Relaxed structures from a DFT study of Ti on Ir's site at the 1/2⟨110⟩ 60° dislocation in Ir (Fm-3m)

They can include metastable forms and reference structures, such as a clean host or a free molecule. Learned potentials proposed many of the starting structures, and made any amorphous part.

The defect in the dipole's cell (Ir629Ti), relaxed in PBEsol with the first 423 atoms held:
630
Lattice="41.2196 0 -0.6772 1.2199 26.5685 0.7014 0 0 8.1259" pbc="T T T"
Ir 29.19 1.041 -0.292
Ir 24.336 1.26 -0.314
Ir 30.854 3.17 -0.224
Ir 26.027 3.374 -0.24
Ir 32.51 5.323 -0.163
Ir 27.737 5.492 -0.171
Ir 22.82 5.698 -0.175
Ir 37.247 5.254 -0.142
Ir 34.148 7.5 -0.118
Ir 38.822 7.468 -0.115
Ir 29.502 7.641 -0.119
Ir 24.94 7.872 -0.109
Ir 20.484 8.04 -0.073
Ir 35.735 9.694 -0.085
Ir 40.367 9.702 -0.11
Ir 31.114 9.81 -0.072
Ir 26.536 10.019 -0.053
Ir 16.011 7.983 0.024
Ir 21.998 10.23 -0.01
Ir 32.693 11.983 -0.032
Ir 28.119 12.183 -0.007
Ir 23.564 12.403 0.025
Ir 29.71 14.351 0.036
Ir 17.475 10.246 0.074
Ir 19.005 12.484 0.07
Ir 25.146 14.57 0.064
Ir 15.953 14.682 0.139
Ir 20.551 14.695 0.09
Ir 26.728 16.74 0.107
Ir 22.118 16.889 0.12
Ir 12.946 10.178 0.213
Ir 14.444 12.432 0.158
Ir 11.351 14.57 0.23
Ir 28.342 18.902 0.157
Ir 23.715 19.074 0.159
Ir 25.382 21.24 0.206
Ir 11.497 7.925 0.259
Ir 9.859 12.287 0.304
Ir 27.056 23.379 0.269
Ir 28.732 25.497 0.338
Ir 23.893 25.694 0.313
Ir 8.376 9.992 0.387
Ir 2.274 7.549 0.544
Ir 6.922 7.704 0.468
Ir 3.773 9.811 0.503
Ir 3.997 3.19 0.607
Ir 0.762 5.301 0.563
Ir 5.506 5.436 0.586
Ir 7.292 1.122 0.678
Ir 8.803 3.365 0.669
Ir 10.305 5.602 0.677
Ir 12.145 1.304 0.775
Ir 17.028 1.386 0.948
Ir 13.699 3.519 0.879
Ir 21.9 1.357 1.022
Ir 18.641 3.585 1.041
Ir 26.766 1.15 1.052
Ir 28.447 3.265 1.122
Ir 23.597 3.489 1.104
Ir 15.245 5.711 1.092
Ir 34.88 5.274 1.2
Ir 39.614 5.263 1.228
Ir 30.131 5.398 1.186
Ir 25.317 5.599 1.183
Ir 20.22 5.746 1.175
Ir 36.484 7.469 1.239
Ir 41.159 7.496 1.235
Ir 31.819 7.558 1.235
Ir 27.206 7.746 1.238
Ir 18.258 8.008 1.315
Ir 22.705 7.995 1.259
Ir 33.421 9.737 1.276
Ir 38.051 9.682 1.26
Ir 28.818 9.905 1.289
Ir 24.265 10.141 1.319
Ir 30.401 12.073 1.334
Ir 19.733 10.259 1.379
Ir 25.842 12.299 1.363
Ir 21.284 12.469 1.398
Ir 27.432 14.466 1.405
Ir 22.851 14.649 1.43
Ir 13.752 7.978 1.495
Ir 15.216 10.219 1.49
Ir 16.726 12.467 1.462
Ir 13.652 14.636 1.533
Ir 18.251 14.704 1.465
Ir 29.015 16.632 1.451
Ir 24.428 16.827 1.468
Ir 15.171 16.891 1.512
Ir 19.802 16.921 1.481
Ir 12.038 19.034 1.535
Ir 26.037 19 1.513
Ir 16.707 19.131 1.51
Ir 21.382 19.122 1.511
Ir 13.537 21.285 1.504
Ir 18.272 21.353 1.531
Ir 10.291 23.387 1.456
Ir 15.081 23.522 1.514
Ir 11.82 25.629 1.454
Ir 12.154 12.372 1.579
Ir 9.054 14.484 1.645
Ir 10.546 16.768 1.584
Ir 27.77 21.151 1.564
Ir 23.007 21.306 1.554
Ir 29.471 23.274 1.63
Ir 24.653 23.467 1.613
Ir 19.867 23.557 1.579
Ir 16.652 25.742 1.564
Ir 21.483 25.749 1.647
Ir 9.222 7.81 1.74
Ir 10.664 10.097 1.656
Ir 7.565 12.187 1.735
Ir 26.309 25.604 1.682
Ir 6.079 9.893 1.807
Ir 3.131 5.362 1.928
Ir 4.603 7.618 1.871
Ir 1.461 9.747 1.895
Ir 6.399 3.274 1.99
Ir 7.892 5.521 1.958
Ir 9.719 1.218 2.072
Ir 11.224 3.461 2.081
Ir 14.583 1.353 2.225
Ir 19.468 1.397 2.347
Ir 16.165 3.555 2.34
Ir 12.782 5.647 2.277
Ir 29.19 1.041 2.416
Ir 24.336 1.26 2.395
Ir 21.138 3.581 2.435
Ir 30.854 3.17 2.485
Ir 26.027 3.374 2.469
Ir 32.51 5.323 2.546
Ir 27.737 5.492 2.538
Ir 17.706 5.741 2.507
Ir 22.82 5.698 2.534
Ir 37.247 5.254 2.567
Ir 34.148 7.5 2.59
Ir 38.822 7.468 2.594
Ir 29.502 7.641 2.589
Ir 24.94 7.872 2.6
Ir 20.484 8.04 2.636
Ir 35.735 9.694 2.624
Ir 40.367 9.702 2.598
Ir 31.114 9.81 2.636
Ir 16.011 7.983 2.732
Ir 26.536 10.019 2.656
Ir 21.998 10.23 2.698
Ir 32.693 11.983 2.677
Ir 28.119 12.183 2.702
Ir 23.564 12.403 2.733
Ir 29.71 14.351 2.745
Ir 17.475 10.246 2.783
Ir 19.005 12.484 2.778
Ir 25.146 14.57 2.772
Ir 15.953 14.682 2.848
Ir 20.551 14.695 2.799
Ir 26.728 16.74 2.816
Ir 17.486 16.921 2.847
Ir 22.118 16.889 2.828
Ir 11.166 21.22 2.848
Ir 12.688 23.464 2.837
Ir 9.407 25.544 2.772
Ir 12.946 10.178 2.922
Ir 14.444 12.432 2.867
Ir 11.351 14.57 2.938
Ir 12.857 16.839 2.896
Ir 28.342 18.902 2.866
Ir 9.711 18.96 2.923
Ir 14.371 19.093 2.871
Ir 19.045 19.142 2.863
Ir 23.715 19.074 2.867
Ir 25.382 21.24 2.915
Ir 15.905 21.333 2.87
Ir 20.639 21.343 2.898
Ir 17.475 23.554 2.904
Ir 14.233 25.7 2.857
Ir 11.497 7.925 2.968
Ir 9.859 12.287 3.013
Ir 27.056 23.379 2.977
Ir 22.258 23.529 2.953
Ir 28.732 25.497 3.046
Ir 23.893 25.694 3.022
Ir 19.07 25.762 2.969
Ir 8.376 9.992 3.096
Ir 6.922 7.704 3.177
Ir 3.773 9.811 3.212
Ir 3.997 3.19 3.316
Ir 0.762 5.301 3.272
Ir 5.506 5.436 3.295
Ir 2.274 7.549 3.253
Ir 7.292 1.122 3.386
Ir 8.803 3.365 3.377
Ir 10.305 5.602 3.386
Ir 12.145 1.304 3.484
Ir 13.699 3.519 3.587
Ir 17.028 1.386 3.657
Ir 21.9 1.357 3.731
Ir 18.641 3.585 3.749
Ir 26.766 1.15 3.761
Ir 28.447 3.265 3.831
Ir 23.597 3.489 3.813
Ir 15.245 5.711 3.801
Ir 34.88 5.274 3.908
Ir 39.614 5.263 3.937
Ir 30.131 5.398 3.894
Ir 25.317 5.599 3.892
Ir 20.22 5.746 3.883
Ir 36.484 7.469 3.947
Ir 41.159 7.496 3.944
Ir 31.819 7.558 3.943
Ir 27.206 7.746 3.947
Ir 18.258 8.008 4.023
Ir 22.705 7.995 3.968
Ir 33.421 9.737 3.985
Ir 38.051 9.682 3.968
Ir 28.818 9.905 3.998
Ir 24.265 10.141 4.028
Ir 30.401 12.073 4.043
Ir 19.733 10.259 4.088
Ir 25.842 12.299 4.071
Ir 21.284 12.469 4.106
Ir 27.432 14.466 4.114
Ir 22.851 14.649 4.139
Ir 13.752 7.978 4.203
Ir 15.216 10.219 4.199
Ir 16.726 12.467 4.17
Ir 13.652 14.636 4.241
Ir 18.251 14.704 4.174
Ir 29.015 16.632 4.16
Ir 24.428 16.827 4.177
Ir 15.171 16.891 4.221
Ir 19.802 16.921 4.19
Ir 12.038 19.034 4.244
Ir 26.037 19 4.222
Ir 16.707 19.132 4.218
Ir 21.382 19.122 4.219
Ir 13.537 21.285 4.213
Ir 18.272 21.353 4.239
Ir 10.291 23.387 4.164
Ir 15.081 23.522 4.222
Ir 11.82 25.629 4.163
Ir 12.154 12.372 4.288
Ir 10.546 16.768 4.292
Ir 27.77 21.151 4.273
Ir 23.007 21.306 4.263
Ir 29.471 23.274 4.339
Ir 24.653 23.467 4.322
Ir 19.867 23.557 4.287
Ir 16.652 25.742 4.273
Ir 9.222 7.81 4.449
Ir 10.664 10.097 4.365
Ir 7.565 12.187 4.444
Ir 9.054 14.484 4.353
Ir 26.309 25.604 4.39
Ir 21.483 25.749 4.355
Ir 6.079 9.893 4.516
Ir 3.131 5.362 4.637
Ir 4.603 7.618 4.579
Ir 1.461 9.747 4.604
Ir 6.399 3.274 4.699
Ir 7.892 5.521 4.667
Ir 9.719 1.218 4.78
Ir 11.224 3.461 4.79
Ir 14.583 1.353 4.933
Ir 16.165 3.555 5.048
Ir 12.782 5.647 4.985
Ir 29.19 1.041 5.125
Ir 24.336 1.26 5.103
Ir 19.468 1.397 5.056
Ir 21.138 3.581 5.144
Ir 30.854 3.17 5.194
Ir 26.027 3.374 5.178
Ir 27.737 5.492 5.246
Ir 17.706 5.741 5.216
Ir 22.82 5.698 5.243
Ir 32.51 5.323 5.254
Ir 37.247 5.254 5.275
Ir 34.148 7.5 5.299
Ir 38.822 7.468 5.302
Ir 29.502 7.641 5.298
Ir 24.94 7.872 5.308
Ir 20.484 8.04 5.344
Ir 35.735 9.694 5.333
Ir 40.367 9.702 5.307
Ir 31.114 9.81 5.345
Ir 16.011 7.983 5.441
Ir 26.536 10.019 5.365
Ir 21.998 10.23 5.407
Ir 32.693 11.983 5.385
Ir 28.119 12.183 5.411
Ir 23.564 12.403 5.442
Ir 17.475 10.246 5.492
Ir 19.005 12.484 5.487
Ir 29.71 14.351 5.454
Ir 25.146 14.57 5.481
Ir 20.551 14.695 5.508
Ir 26.728 16.74 5.525
Ir 22.118 16.889 5.537
Ir 12.688 23.464 5.546
Ir 9.407 25.544 5.481
Ir 12.946 10.178 5.63
Ir 14.444 12.432 5.576
Ir 11.351 14.57 5.647
Ir 15.953 14.682 5.556
Ir 12.857 16.839 5.605
Ir 17.486 16.921 5.556
Ir 28.342 18.902 5.574
Ir 9.711 18.96 5.631
Ir 14.371 19.093 5.58
Ir 19.045 19.142 5.572
Ir 23.715 19.074 5.576
Ir 11.166 21.22 5.557
Ir 25.382 21.24 5.623
Ir 15.905 21.333 5.579
Ir 20.639 21.343 5.607
Ir 17.475 23.554 5.613
Ir 14.233 25.7 5.565
Ir 11.497 7.925 5.676
Ir 9.859 12.287 5.722
Ir 27.056 23.379 5.686
Ir 22.258 23.529 5.662
Ir 23.893 25.694 5.73
Ir 19.07 25.762 5.678
Ir 8.376 9.992 5.804
Ir 28.732 25.497 5.755
Ir 6.922 7.704 5.885
Ir 3.773 9.811 5.921
Ir 3.997 3.19 6.024
Ir 0.762 5.301 5.981
Ir 5.506 5.436 6.003
Ir 2.274 7.549 5.961
Ir 7.292 1.122 6.095
Ir 8.803 3.365 6.086
Ir 10.305 5.602 6.094
Ir 12.145 1.304 6.192
Ir 13.699 3.519 6.296
Ir 17.028 1.386 6.366
Ir 21.9 1.357 6.439
Ir 26.766 1.15 6.47
Ir 28.447 3.265 6.539
Ir 23.597 3.489 6.521
Ir 18.641 3.585 6.458
Ir 15.245 5.711 6.509
Ir 34.88 5.274 6.617
Ir 39.614 5.263 6.645
Ir 30.131 5.398 6.603
Ir 25.317 5.599 6.6
Ir 20.22 5.746 6.592
Ir 36.484 7.469 6.656
Ir 41.159 7.496 6.652
Ir 31.819 7.558 6.652
Ir 27.206 7.746 6.655
Ir 18.258 8.008 6.732
Ir 22.705 7.995 6.677
Ir 33.421 9.737 6.694
Ir 38.051 9.682 6.677
Ir 28.818 9.905 6.707
Ir 24.265 10.141 6.737
Ir 19.733 10.259 6.796
Ir 30.401 12.073 6.752
Ir 25.842 12.299 6.78
Ir 21.284 12.469 6.815
Ir 27.432 14.466 6.823
Ir 22.851 14.649 6.848
Ir 13.752 7.978 6.912
Ir 15.216 10.219 6.908
Ir 16.726 12.467 6.879
Ir 18.251 14.704 6.882
Ir 29.015 16.632 6.869
Ir 24.428 16.827 6.886
Ir 15.171 16.891 6.929
Ir 19.802 16.921 6.899
Ir 26.037 19 6.931
Ir 16.707 19.132 6.927
Ir 21.382 19.122 6.928
Ir 13.537 21.285 6.922
Ir 18.272 21.353 6.948
Ir 10.291 23.387 6.873
Ir 15.081 23.522 6.931
Ir 11.82 25.629 6.871
Ir 12.154 12.372 6.997
Ir 13.652 14.636 6.95
Ir 10.546 16.768 7.001
Ir 12.038 19.034 6.952
Ir 27.77 21.151 6.981
Ir 23.007 21.306 6.971
Ir 29.471 23.274 7.048
Ir 24.653 23.467 7.03
Ir 19.867 23.557 6.996
Ir 16.652 25.742 6.982
Ir 10.664 10.097 7.074
Ir 9.054 14.484 7.062
Ir 26.309 25.604 7.099
Ir 21.483 25.749 7.064
Ir 9.222 7.81 7.158
Ir 6.079 9.893 7.224
Ir 7.565 12.187 7.153
Ir 3.131 5.362 7.346
Ir 4.603 7.618 7.288
Ir 1.461 9.747 7.313
Ir 6.399 3.274 7.407
Ir 7.892 5.521 7.376
Ir 9.719 1.218 7.489
Ir 11.224 3.461 7.498
Ir 14.583 1.353 7.642
Ir 12.782 5.647 7.694
Ir 19.468 1.397 7.765
Ir 16.165 3.555 7.757
Ir 21.138 3.581 7.852
Ir 17.706 5.741 7.925
Ir 9.407 25.544 8.19
Ir 12.857 16.839 8.313
Ir 17.486 16.921 8.265
Ir 9.711 18.96 8.34
Ir 14.371 19.093 8.289
Ir 19.045 19.142 8.28
Ir 11.166 21.22 8.266
Ir 15.905 21.333 8.287
Ir 20.639 21.343 8.316
Ir 12.688 23.464 8.254
Ir 17.475 23.554 8.321
Ir 14.233 25.7 8.274
Ir 22.258 23.529 8.371
Ir 19.07 25.762 8.387
Ir 34.018 0.873 -0.267
Ir 38.841 0.852 -0.212
Ir 35.642 3.058 -0.198
Ir 40.431 3.061 -0.131
Ir 37.293 11.902 -0.064
Ir 38.829 14.135 -0.056
Ir 40.348 16.399 -0.079
Ir 34.266 14.157 0.002
Ir 35.825 16.351 0.028
Ir 41.818 18.676 -0.047
Ir 31.291 16.512 0.081
Ir 37.315 18.568 0.091
Ir 32.868 18.655 0.139
Ti 40.227 20.845 0.226
Ir 35.227 20.877 0.209
Ir 30.172 21.048 0.21
Ir 36.844 23.007 0.321
Ir 31.891 23.164 0.281
Ir 5.27 12.091 0.448
Ir 6.76 14.384 0.361
Ir 3.665 16.478 0.443
Ir 41.711 23.042 0.366
Ir 38.453 25.211 0.407
Ir 33.585 25.288 0.356
Ir 2.174 14.213 0.514
Ir 2.457 0.937 0.612
Ir 0.671 11.953 0.553
Ir 36.426 0.849 1.106
Ir 31.606 0.946 1.071
Ir 33.252 3.098 1.141
Ir 38.034 3.049 1.179
Ir 41.106 14.163 1.25
Ir 34.993 11.926 1.309
Ir 39.591 11.912 1.264
Ir 36.548 14.122 1.332
Ir 38.088 16.343 1.333
Ir 2.16 25.268 1.298
Ir 31.987 14.24 1.375
Ir 33.559 16.405 1.413
Ir 39.535 18.658 1.417
Ir 5.483 23.208 1.413
Ir 6.989 25.454 1.39
Ir 35.093 18.576 1.473
Ir 30.622 18.785 1.505
Ir 4.035 20.953 1.474
Ir 8.799 21.143 1.494
Ir 7.397 18.869 1.623
Ir 37.75 20.84 1.552
Ir 32.618 20.944 1.559
Ir 34.331 23.059 1.641
Ir 5.952 16.579 1.706
Ir 39.292 23.022 1.699
Ir 36.023 25.214 1.733
Ir 31.155 25.39 1.7
Ir 4.467 14.29 1.793
Ir 2.839 18.646 1.85
Ir 40.889 25.238 1.8
Ir 0.045 0.87 1.91
Ir 1.601 3.114 1.936
Ir 2.971 12.012 1.86
Ir 1.382 16.415 1.887
Ir 4.872 1.03 2.002
Ir 1.443 20.926 2.318
Ir 34.015 0.876 2.44
Ir 38.841 0.855 2.495
Ir 35.643 3.054 2.513
Ir 40.431 3.062 2.578
Ir 37.293 11.9 2.645
Ir 40.347 16.372 2.627
Ir 38.827 14.13 2.654
Ir 34.266 14.157 2.711
Ir 35.826 16.353 2.736
Ir 41.802 18.643 2.653
Ir 3.058 23.066 2.725
Ir 4.556 25.344 2.711
Ir 31.29 16.513 2.79
Ir 37.309 18.573 2.804
Ir 32.868 18.656 2.847
Ir 7.89 23.305 2.791
Ir 35.117 20.875 2.929
Ir 40.214 20.867 2.901
Ir 30.171 21.049 2.919
Ir 6.425 21.056 2.85
Ir 8.244 16.681 2.992
Ir 36.809 22.995 3.031
Ir 31.888 23.166 2.989
Ir 6.761 14.383 3.069
Ir 5.102 18.766 3.06
Ir 41.718 23.061 3.068
Ir 38.438 25.223 3.126
Ir 33.587 25.288 3.062
Ir 5.27 12.09 3.156
Ir 2.173 14.213 3.223
Ir 3.665 16.48 3.152
Ir 2.459 0.94 3.321
Ir 0.67 11.954 3.262
Ir 36.428 0.839 3.819
Ir 31.606 0.945 3.779
Ir 38.033 3.049 3.887
Ir 33.25 3.097 3.85
Ir 34.992 11.925 4.017
Ir 39.591 11.912 3.973
Ir 36.547 14.123 4.041
Ir 41.106 14.162 3.962
Ir 38.09 16.349 4.044
Ir 2.127 25.245 3.999
Ir 31.987 14.24 4.083
Ir 33.559 16.404 4.122
Ir 39.545 18.634 4.112
Ir 5.486 23.21 4.122
Ir 6.991 25.455 4.099
Ir 35.091 18.571 4.184
Ir 30.621 18.785 4.214
Ir 4.054 20.951 4.197
Ir 8.797 21.143 4.202
Ir 7.4 18.868 4.331
Ir 37.748 20.845 4.274
Ir 32.617 20.948 4.272
Ir 5.953 16.578 4.414
Ir 39.285 23.024 4.415
Ir 34.32 23.066 4.355
Ir 36.01 25.215 4.442
Ir 31.154 25.391 4.409
Ir 4.468 14.29 4.501
Ir 40.881 25.238 4.507
Ir 0.047 0.868 4.618
Ir 1.601 3.114 4.645
Ir 2.972 12.014 4.569
Ir 1.384 16.418 4.594
Ir 2.833 18.653 4.558
Ir 4.87 1.029 4.71
Ir 1.417 20.937 5.006
Ir 34.015 0.874 5.151
Ir 38.841 0.853 5.208
Ir 35.642 3.055 5.217
Ir 40.431 3.061 5.286
Ir 40.347 16.384 5.339
Ir 37.293 11.902 5.353
Ir 38.827 14.131 5.363
Ir 34.266 14.157 5.419
Ir 35.826 16.35 5.446
Ir 41.801 18.658 5.379
Ir 3.06 23.069 5.431
Ir 4.553 25.343 5.418
Ir 31.291 16.513 5.499
Ir 37.312 18.571 5.504
Ir 7.892 23.306 5.5
Ir 32.868 18.657 5.557
Ir 35.12 20.871 5.614
Ir 30.17 21.048 5.625
Ir 6.429 21.055 5.562
Ir 8.244 16.68 5.701
Ir 40.221 20.885 5.679
Ir 36.804 22.995 5.733
Ir 31.887 23.166 5.699
Ir 6.761 14.384 5.778
Ir 5.103 18.766 5.762
Ir 41.725 23.074 5.804
Ir 38.432 25.223 5.814
Ir 33.587 25.286 5.777
Ir 5.27 12.09 5.865
Ir 2.174 14.213 5.931
Ir 3.666 16.48 5.858
Ir 2.459 0.941 6.027
Ir 0.67 11.956 5.97
Ir 36.426 0.848 6.529
Ir 31.606 0.946 6.488
Ir 38.034 3.049 6.596
Ir 33.251 3.098 6.559
Ir 34.993 11.925 6.725
Ir 39.591 11.913 6.683
Ir 41.105 14.163 6.671
Ir 2.131 25.247 6.712
Ir 36.546 14.122 6.751
Ir 31.987 14.24 6.792
Ir 33.559 16.405 6.83
Ir 38.088 16.352 6.757
Ir 39.538 18.648 6.819
Ir 5.491 23.213 6.831
Ir 6.993 25.456 6.808
Ir 35.094 18.572 6.892
Ir 30.621 18.786 6.923
Ir 4.082 20.948 6.904
Ir 8.8 21.143 6.91
Ir 7.398 18.868 7.04
Ir 37.734 20.849 6.984
Ir 32.611 20.943 6.984
Ir 5.952 16.579 7.124
Ir 39.3 23.021 7.138
Ir 34.327 23.054 7.068
Ir 31.155 25.39 7.118
Ir 4.467 14.29 7.209
Ir 36.019 25.215 7.152
Ir 40.886 25.234 7.22
Ir 0.045 0.868 7.326
Ir 2.972 12.011 7.277
Ir 1.385 16.409 7.297
Ir 2.835 18.649 7.264
Ir 4.872 1.029 7.418
Ir 1.602 3.114 7.354
Ir 1.425 20.934 7.692
Ir 3.048 23.063 8.14
Ir 4.554 25.342 8.124
Ir 7.892 23.306 8.209
Ir 6.437 21.056 8.272
Ir 8.244 16.681 8.409
Ir 5.101 18.771 8.474
